Computed values

Nb3Ir3Pt2 in P42/n by r2SCAN => net spin moment 0.00 μB per atom
Pt5SnSi in P4/mmm by r2SCAN => formation energy per atom -0.57 eV atom⁻¹
tin dioxide in No. 61 by the study of doping limits (r²SCAN, against HSE06's band edges) => p-type Fermi level limit above E$_v$ 1.11 eV, n-type pinning energy below the CBM -2.40 eV
N2 Si1 Ti1 in No. 51 by r2SCAN => formation energy per atom -1.09 eV atom⁻¹
C2 K1 Sb1 in No. 71 by r2SCAN => shear modulus of elasticity 32 GPa, Young's modulus 78 GPa
monoclinic bismuth titanate by r2SCAN => bulk modulus K 84 GPa
Mg$_3$Ni$_3$Al$_2$ intermetallic in No. 166, (0001) surface plane, spin-unpolarized by r2SCAN => surface energy σ 1.55 J/m²
Ti$_2$Cr$_2$AlC$_3$ MAX phase, neutral aluminum vacancy, Al-rich conditions by r2SCAN => formation enthalpy 2.54 eV
Ag7(SeO4)4 in Pm, (010) surface, slab: large by r2SCAN => DFT-r2SCAN OH adsorption energy 1.24 eV, DFT-r2SCAN OOH adsorption energy 4.30 eV, adsorption energy of OH relative to that of OOH at the r²SCAN level -3.06 eV
C1 Nb2 Si1(10$\bar{1}$0) surface in No. 194 by r2SCAN => surface energy σ 1.98 J/m²
orthorhombic yttrium fluoride in No. 62 by r2SCAN => shear modulus of elasticity 56 GPa, Young's modulus 145 GPa
OsGa$_2$ intermetallic in No. 70 by HSE06 => atomic volume 14.1 Å^3/atom
Co3Ge2 in R-3m, (0001) surface, slab: large by r2SCAN => r²SCAN adsorption energy of F -0.78 eV
Hf3NiPt2 in C2/c, neutral Ni vacancy by r2SCAN => change in total cell magnetization due to one vacancy 0.00 μB
SmCoAl intermetallic in No. 62 by r2SCAN (remark: 4f moments left out) => net spin moment 0.00 μB per atom
Ca4 Ge1 Si1(101) surface in No. 123 by RPBE => DFT-RPBE adsorption energy E$_{ads}$ of N -0.25 eV
As8 S5 Se1 in No. 1 by r²SCAN+rVV10 => shear modulus of elasticity 6 GPa, Young's modulus 16 GPa
indium gallium sulfide InGa$_3$S$_6$ in No. 7, (10$\bar{1}$) surface plane by r²SCAN+rVV10 => surface energy σ 0.61 J/m²
ZnGaPS in R3m, Si on P's site by the study of a defect (r²SCAN, against HSE06's band edges, with one trapped carrier's self-interaction removed) => defect formation energy at mid-gap under the most favorable growth conditions 0.65 eV
niobium gallium silicide NbGaSi in No. 63, (010) surface plane, sites: 1 by RPA, on RPBE's structures => oxygen adsorption energy in the random phase approximation -0.46 eV
As1 Ge8 Mg16 N31 Sn8(201) surface in No. 1 by r2SCAN (remark: may be polar) => surface energy σ 1.69 J/m²
B18 F2 Li5 Mg2 Na1 V8 in No. 156 by r2SCAN => density 3.49 g cm⁻³, atomisation energy per atom 5.40 eV atom⁻¹, density of states at the Fermi level 0.309 per eV per atom
lutetium fluoride in No. 165 by HSE06 => calculated E$_{gap}$ 10.11 eV
Ga2AlS4 in P63/mmc by r²SCAN+rVV10 => density 3.43 g cm⁻³, decomposition energy (negative if stable) 18 meV atom⁻¹, atomisation energy per atom 4.11 eV atom⁻¹
N4 O2 Zr9(11$\bar{2}$3) surface in No. 165 by r2SCAN => surface energy σ 1.88 J/m²
Sr$_2$GaAl intermetallic in No. 160, (0001) surface plane by r2SCAN => surface energy σ 0.35 J/m²
palladium hafnium fluoride PdHfF$_8$ in No. 15 by HSE06 => calculated E$_g$^dir 3.71 eV, calculated E$_{gap}$ with SO coupling 3.64 eV
C2 Ge1 N4 in No. 118 by r2SCAN => formation energy per atom 0.21 eV atom⁻¹
Ti$_2$Ir$_2$PtZn intermetallic in No. 12 by r2SCAN => formation energy per atom -0.87 eV atom⁻¹
lithium strontium tin telluride Li$_2$Sr$_2$Sn$_2$Te$_5$ in No. 164, interstitial hydrogen atom by the study of a defect (r²SCAN+rVV10, against HSE06's band edges) => defect formation energy at mid-gap under the most favorable growth conditions 1.52 eV
Ca4Bi2O in I4/mmm by RPA on RPBE's orbitals, for r²SCAN+rVV10's lowest face => surface formation energy calculated within the random-phase approximation (RPA) 0.49 J/m²
KSrSiTe3 in Cmcm by r2SCAN => net spin moment 0.00 μB per atom